DFT results

DFT (PBEsol) gives Cu2ZnSiS4 (Pmn21) (-3.6% biaxial strain in the (001) plane, other dimensions held) a half-trace of the in-plane stress tensor (compression negative) of -8.605 GPa.
PW91 predicts that a nanosheet of WAsBr (-1% biaxial strain in its plane) has a density of electronic states g(E) within roughly 0.2 eV on either side of the Fermi level of 0.214 states/eV per atom.